Computed values

We ran PBEsol on tetragonal AlPt₃Mn₂ (P4mm, no. 99) and found that its near-Fermi-level density of states (DOS, window half-width ≈ 0.2 eV) is 0.603 states/eV per atom, its spin polarisation of the electronic states near the Fermi level is 25.51 % and its max. atomic spin moment ms is 3.424 Bohr magnetons.
When cubic BiSnCaBaO₆ (F-43m, no. 216) is calculated with r2SCAN-L, the near-Fermi-level density of states (DOS, window half-width ≈ 0.2 eV) is 0.113 states/eV per atom.
We ran PBEsol+SOC on tetragonal Co₈Ir (I4/mmm, no. 139) (at 16 GPa) and found that its net spin moment is 1.31 μB/atom.
We ran r2SCAN on monoclinic Zn₄CuAg (C2/m, no. 12) and found that its cell parameter a is 8.956 angstrom, its unit-cell parameter b is 3.413 angstrom, its lattice constant c is 5.786 angstrom, its mass per unit volume is 8.571 g/cm^3, its average nearest-neighbour interatomic distance is 2.612 angstrom and its β angle of the conventional unit cell is 108.5 degrees.
When trigonal MoW₂Se₂Te₄ (P3m1, no. 156) is calculated with r2SCAN+rVV10, the mass per unit volume is 8.440 g/cm^3, the average nearest-neighbour interatomic distance is 2.664 angstrom, the cell parameter a is 3.462 angstrom, the lattice constant c is 21.46 angstrom and the average distance from the W site to its 6 nearest neighbors is 2.713 angstrom.
When monoclinic Ga₅InAl₂As₇Sb (Pm, no. 6) (+0.5% uniaxial strain along [001]) is calculated with r2SCAN, the distance from gallium to the furthest atom in its first coordination sphere is 2.513 angstrom and the mean transverse strain ε_trans is -0.102 %.
We ran TASK on monoclinic C₈H₆S₂ (P2₁/c, no. 14) (remark: doubtful) and found that its CBM effective mass is 3.19 m_0.
When orthorhombic RhNi₅MnTa (Pmmm, no. 47) (+1.6% uniaxial strain along [010], other dimensions held) is calculated with MS1, the near-Fermi-level density of states (DOS, window half-width ≈ 0.2 eV) is 0.580 states/eV per atom, the spin polarisation of the electronic states near the Fermi level is -37.80 %, the max. atomic spin moment ms is 3.845 Bohr magnetons, the E(ε) − E(0) is 3.201 meV per atom and the σ_uniaxial (tensile > 0) is 5.096 GPa.
When tetragonal AlFeHf₂ (P4/mmm, no. 123) is calculated with LDA, the cell volume per atom is 16.3 Å3/atom.
When Ag2Cu2O3 (I41/amd) (at 6 GPa) is calculated with r2SCAN (remark: doubtful), the near-Fermi-level density of states (DOS, window half-width ≈ 0.4 eV) is 0.134 states/eV per atom and the max. atomic spin moment ms is 0.608 Bohr magnetons.
We ran PET-OMat-S (machine-learned potential) on trigonal In₄Cu₄AgCo₃ (P3m1, no. 156) and found that its heat of formation is 0.19 eV/atom.
When monoclinic TaNO₂F₆ (C2/m, no. 12) is calculated with SevenNet-l3i5+D3(BJ) (machine-learned potential) (remark: doubtful: it relaxed to a cell whose proportions differ from the given one's by over 8%), the bulk modulus K is 5 GPa.
We ran OFR2 on NiAgCuAl (Pmmm) and found that its near-Fermi-level density of states (DOS, window half-width ≈ 0.2 eV) is 0.429 states/eV per atom and its avg. Fermi velocity vF is 5.863 10⁵ m/s.
When tetragonal AlZn₃La₁₂ (P4/mmm, no. 123) is calculated with HSE12+SOC, the calculated Eg is 0.00 eV.
When tetragonal AlInSc₂N₄ (P4mm, no. 99) is calculated with PET-OMat-S (machine-learned potential), the cell volume per atom is 11.3 Å3/atom.
We ran PBEsol on monoclinic ZnAg₂SiSe₂Te₂ (C2, no. 5) and found that its heat of formation is -0.20 eV/atom.